Calculated properties

Formula & Symmetry & System & Method & Remark & Result \\
\hline
MgCd3S4 & Amm2 & neutral S vacancy (next to 4 Cd), 32-atom cell, from the pure elements & PBE+D4 & doubtful: it includes the strain energy of another functional's geometry & formation energy 2.9 eV \\
Sn$_2$GeSi$_5$ & Cm & $\mathrm{P_{Si}}$ (site 8 of 10), 1 out of 30 & PBEsol & - & lattice constant a 7.046 Å; lattice constant b 4.069 Å; lattice constant c 26.56 Å; mean distance from the doped site to its 4 nearest neighbours 2.490 Å; change in volume per atom 0.046 % \\
Hf2V2GeSi & P4mm & - & r²SCAN & - & density of states within about 0.4 eV of the Fermi level 0.422 states/eV per atom \\
Ag4BrCl3 & Pm-3m & - & PBEsol & doubtful: it includes the strain energy of another functional's geometry & formation energy -0.4 eV/atom \\
SbGaSe$_2$Te & R3m & sheet, 2-layer-thick film & PBE & doubtful & work function 4.2 eV \\
SnSi$_4$C$_3$Ge$_2$(100) & I$\bar{4}$m2 & slab thickness = 6.9 Å & PBEsol & - & work function 4.6 eV \\
Ni$_3$Co$_3$Pd$_2$Fe & P31m & - & PBEsol & - & formation energy 0.0 eV/atom \\
Hf$_2$CSn MAX phase & P6$_3$/mmc & $\mathrm{Pb_{Sn}}$, 25% Pb-doped & SCAN & - & density of states within about 0.4 eV of the Fermi level 0.345 states/eV per atom \\